amorphous InGaZnO4 of low density (5.53 g/cm³), O atom (bonded to 2 In, 1 Ga and 1 Zn; 3.30 Å from the defect) at an O vacancy (charge +2; the missing O was bonded to 2 In and 1 Ga; nearest metals In at 2.2 Å, Ga at 2.3 Å, In at 2.4 Å, In at 3.3 Å and Ga at 3.6 Å) / LAK on r2SCAN geometries (remark: such values missed their lab check; a learned potential made the glass; the sign means little, as η is near 1) / electric quadrupole coupling constant C_Q of the O-17 nucleus: -2.79 MHz